Computed values

Q: What does r2SCAN+rVV10 give for W4Te7Se (Cm)?
A: The theoretical Eg is 0.9 eV.

Task: estimate the r2SCAN+rVV10 result for WOBr2I2 (P1).
Answer: mean atomic volume 29 Å3/atom